Simulation summary

[transition-state theory on r2SCAN+rVV10] bare TiN(100), (cyclopentadienyl)tris(dimethylamido)zirconium adsorbed on a full inhibitor layer of butanethiol (bound by BuSH → C4H9S* + ½ H2; 5.6 per nm²), less one molecule per cell,, 1.78 nm² cell (remark: not checked against measurements; its electronic state is in doubt; the reference layer relaxed to a lower form; with estimated vibrations): log10 of the rate constant of molecular desorption in s⁻¹ (150 °C) = 12.7
[optB88-vdW//r2SCAN+rVV10] Cu(100) carrying one Cl per two surface atoms in fourfold hollows, c(2×2) ordered, reaction HfCl4 → HfCl4 (which only trades Cl with the surface, and is left with no bond to it), 1.01 nm² cell (remark: not checked against measurements; a product has no bond to the surface, and might desorb): reaction energy (from the separated reactants to the adsorbed products) = -0.53 eV
[transition-state theory on rev-vdW-DF2//r2SCAN+rVV10] amorphous TiO2 surface with 4.1 OH per nm², after Ru(cymene)(chd) adsorption via H transfer from O-H* to chd, giving O-Ru(cymene)(chd·H)*, H2 adsorbed, 1.46 nm² cell (remark: not checked against measurements; one patch of a glass that a learned potential made): log10 of the rate constant of molecular desorption in s⁻¹ (350 °C) = 13.1, log10 of the rate constant of molecular desorption in s⁻¹ (450 °C) = 13.0
[ωB97M-V//r2SCAN+rVV10] β-Si3N4(0001) with 6.0 OH and 6.0 NH per nm², carrying the product of O-H* + Ru(EtCp)(NC4H4) → O-Ru(EtCp)* + pyrrole, reaction Ru(EtCp)* + H2 → RuH* + EtCpH, 1.50 nm² cell (remark: not checked against measurements; a spin crossing wasn't calculated; the saddle may be that of another motion; the slab has a lower form): activation barrier (from the adsorbed state) = 4.76 eV, transition-state energy (relative to the separated reactants) = 4.17 eV
[transition-state theory on r2SCAN+rVV10] a-HfO2 (6.7 OH/nm²), tetrakis(dimethylamido)hafnium adsorbed on a full inhibitor layer of p-toluidine (bound by toluidine + OH* → C7H8N* + H2O; 4.2 per nm²), less one molecule per cell,, 1.19 nm² cell (remark: not checked against measurements; one patch of a glass that a learned potential made; with estimated vibrations): Arrhenius activation energy of molecular desorption (250 °C) = 0.83 eV, log10 of the prefactor of molecular desorption in s⁻¹ (250 °C) = 19.1, log10 of the rate constant of molecular desorption in s⁻¹ (150 °C) = 9.1, log10 of the rate constant of molecular desorption in s⁻¹ (250 °C) = 11.1, log10 of the rate constant of molecular desorption in s⁻¹ (350 °C) = 12.3
[RPBE//r2SCAN+rVV10] bare Ru(0001) surface, reaction Co(CO)3(NO) → Co(CO)2(NO)* + CO*, 1.01 nm² cell (remark: not checked against measurements): reaction energy (from the separated reactants to the adsorbed products, with the surface annealed) = -1.80 eV
[r2SCAN+rVV10] bare Pnma-NiSi(010) (b < a, c), reaction Ru(EtCp)2 → C14H17Ru* + H* (by C-H scission; Ru(EtCp)2 = bis(ethylcyclopentadienyl)ruthenium) at a full inhibitor layer of aniline (bound by aniline → C6H6N* + H*; 2.7 per nm²), less one molecule per cell,, 1.13 nm² cell (remark: not checked against measurements; the slab has a lower form): transition-state energy (relative to the separated reactants) = 0.14 eV, shift of the transition-state energy by the inhibitor (inhibited less uninhibited surface, each at its best site) = 1.48 eV, reaction energy (from the separated reactants to the adsorbed products) = 0.06 eV
[r2SCAN+rVV10] bare amorphous Al2O3 substrate, reaction [C6H6N]* + Ru(tmm)(CO)3 → [C6H6N]Ru(tmm)(CO)2* + CO (Ru(tmm)(CO)3 = tricarbonyl(trimethylenemethane)ruthenium) at a full inhibitor layer of aniline (bound by aniline → C6H6N* + H*; 2.7 per nm²), less one molecule per cell,, 1.11 nm² cell (remark: not checked against measurements; from a constrained structure, not a true saddle; one patch of a glass that a learned potential made): transition-state energy (relative to the separated reactants) = 1.72 eV, activation barrier (from the adsorbed state) = 2.70 eV
[r2SCAN+rVV10] bare cubic TaN(100), distorted, reaction Hf(NEtMe)4 → C12H31HfN4* + H* (by C-H scission, with the H going to the surface's N; Hf(NEtMe)4 = tetrakis(ethylmethylamido)hafnium), 1.54 nm² cell (remark: this method missed its lab check on barriers; a structure isn't fully relaxed; the ideal slab's distortion is peculiar to this cell): activation barrier (from the adsorbed state) = 1.01 eV, transition-state energy (relative to the separated reactants) = -2.86 eV
[transition-state theory on HSE06-D3(BJ)//r2SCAN+rVV10] amorphous SiO2 with 4.1 OH per nm², reaction O-H* + Hf(NMe2)4 → O-Hf(NMe2)3* + HNMe2 (Hf(NMe2)4 = tetrakis(dimethylamido)hafnium) at a full inhibitor layer of (dimethylamino)dimethyl(octyl)silane (bound by SiMe2(nOct)(NMe2) + H* → SiC10H23* + C2H7N; 2.8 per nm²), less one molecule per cell,, 1.45 nm² cell, gas at 10 Pa (remark: not checked against measurements; one patch of a glass that a learned potential made; the reference layer relaxed to a lower form; the slab has a lower form; with estimated vibrations): log10 of the net rate per site in s⁻¹, ignoring competing reactions (150 °C) = -5.9, log10 of the net rate per site in s⁻¹, ignoring competing reactions (250 °C) = -6.0, log10 of the net rate per site in s⁻¹, ignoring competing reactions (350 °C) = -6.0
[r2SCAN+rVV10] Si0.5Ge0.5(100) with OH on each dimer's Si and H on its Ge, on alternate sides of the row, full inhibitor layer of butanethiol (bound by BuSH → C4H9S* + H*, opening a bond of the surface), 1.22 nm² cell, 1.6 molecules per nm² (remark: one more molecule would fit; this layer may not form): diameter of the widest opening once the most weakly held molecule is removed = 9.0 Å, fraction of the surface covered by the molecules' van der Waals spheres = 0.54, diameter of the widest opening = 5.4 Å, mean height of the molecules' top atoms above the surface = 4.4 Å
[optB88-vdW//r2SCAN+rVV10] W(110) with a (2×1) overlayer of 0.5 ML O in threefold hollow sites, reaction MoCl5 → MoCl4* + Cl* at a full inhibitor layer of aniline (bound by aniline → C6H6N* + ½ H2; 3.5 per nm²), less one molecule per cell,, 1.70 nm² cell (remark: not checked against measurements; a structure isn't fully relaxed; its electronic state is in doubt): reaction energy (from the separated reactants to the adsorbed products) = -1.96 eV
[transition-state theory on optB88-vdW//r2SCAN+rVV10] bare Ir(111) surface, tricarbonyl(trimethylenemethane)ruthenium adsorbed on a full inhibitor layer of (dimethylamino)trimethylsilane (bound by SiMe3(NMe2) → SiC5H14N* + ½ H2; 1.9 per nm²), 1.59 nm² cell, gas at 10 Pa (remark: not checked against measurements; it binds more strongly between the inhibitors; rates may be too high at low temperature; with estimated vibrations): log10 of the equilibrium fractional coverage by the intact molecule, ignoring reactions (250 °C) = -7.1
[transition-state theory on r2SCAN+rVV10] wurtzite CoO(0001) with 5.7 bridging OH per nm² (a model of cobalt's native oxide), carrying the product of Ru(EtCp)2 → C14H17Ru* + H* (by C-H scission, and then H2O leaves to the gas, taking the surface's OH with it), H2 adsorbed, 1.40 nm² cell, gas at 10 Pa (remark: not checked against measurements; the precursor's own reaction is doubtful): log10 of the equilibrium fractional coverage by the intact molecule, ignoring reactions (250 °C) = -7.3
[optB88-vdW//r2SCAN+rVV10] Mo(cht)(CO)3-dosed a-Ta2O5, 4.7 OH/nm², i.e. Mo(cht)(CO)3 → Mo(cht)(CO)2* + CO, reaction Mo(cht)(CO)2* + H2 → MoH(CO)2(cht·H)* (with further changes of bonds), 1.27 nm² cell (remark: not checked against measurements; a higher saddle may lie on the way; one patch of a glass that a learned potential made; other bonds change too; the slab has a lower form): activation barrier (from the adsorbed state) = 1.73 eV, transition-state energy (relative to the separated reactants) = 1.60 eV
[optB88-vdW//r2SCAN+rVV10] dimerized Si(100)-(2×1) slab bearing one OH per dimer along one side of the row and one H per dimer along the other, reaction O-H* + HfCl4 → O-HfCl3* + HCl at a full inhibitor layer of (dimethylamino)trimethylsilane (bound by SiMe3(NMe2) + H* → SiC3H9* + C2H7N; 3.4 per nm²), less one molecule per cell,, 1.18 nm² cell (remark: not checked against measurements; from a constrained structure, not a true saddle): transition-state energy (relative to the separated reactants) = -0.09 eV, activation barrier (from the adsorbed state) = 1.00 eV, shift of the transition-state energy by the inhibitor (inhibited less uninhibited surface, each at its best site) = 0.51 eV